According to GGA-PBEsol, HfWN in P3m1 has a product of resistivity and electron mean free path, averaged over directions of 13.15 10⁻¹⁶ Ω m², a ρλ perpendicular to the c-axis of 13.51 10⁻¹⁶ Ω m², a ρλ product along [001] of 12.48 10⁻¹⁶ Ω m², a ν<sub>H</sub> of 0.276, a polycrystalline longitudinal sound velocity of 5.359 km s⁻¹ and a transverse elastic wave velocity in the polycrystal of 2.979 km s⁻¹.

At the GGA-PBEsol level, ZrNbCN in P3m1 shows a product of resistivity and electron mean free path, averaged over directions of 21.37 10⁻¹⁶ Ω m², a ρλ perpendicular to the c-axis of 29.03 10⁻¹⁶ Ω m², a ρλ product along [001] of 13.98 10⁻¹⁶ Ω m², a ν<sub>H</sub> of 0.261, a polycrystalline longitudinal sound velocity of 8.068 km s⁻¹ and a transverse elastic wave velocity in the polycrystal of 4.587 km s⁻¹.

According to GGA-PBEsol, TaCoCuAl in P4mm has a product of resistivity and electron mean free path, averaged over directions of 11.54 10⁻¹⁶ Ω m², a ρλ perpendicular to the c-axis of 8.899 10⁻¹⁶ Ω m², a ρλ product along [001] of 28.34 10⁻¹⁶ Ω m², a ν<sub>H</sub> of 0.300, a polycrystalline longitudinal sound velocity of 5.370 km s⁻¹ and a transverse elastic wave velocity in the polycrystal of 2.868 km s⁻¹.

According to GGA-PBEsol, Pd<sub>2</sub>CuIn in P3m1 has a product of resistivity and electron mean free path, averaged over directions of 10.78 10⁻¹⁶ Ω m², a ρλ perpendicular to the c-axis of 9.409 10⁻¹⁶ Ω m², a ρλ product along [001] of 15.23 10⁻¹⁶ Ω m², a ν<sub>H</sub> of 0.369, a polycrystalline longitudinal sound velocity of 4.280 km s⁻¹ and a transverse elastic wave velocity in the polycrystal of 1.952 km s⁻¹.